crystal; symmetry; system; functional; result
Hf5IrGa2 intermetallic; I4/mmm; -; optB88-vdW; density of states within about 0.2 eV of the Fermi level 0.821 states/eV per atom
Pd2Au8InSn intermetallic; P-1; -1.5% (001) biaxial strain; PET-OMat-S (machine-learned potential); volume 18.1 Å³/atom